Computed values

1. CrTaHfN3 (C2/m): PBEsol Poisson's ratio (Hill) 0.286, polycrystalline longitudinal sound velocity 6.201 km/s, vt (polycrystal) 3.393 km/s, Debye temperature from elastic wave velocities 518.8 K